PdSn₄ (Ccce, no. 68)
functional: DFT-PBE
modulus of rigidity: 21 GPa
modulus of elasticity in tension: 56 GPa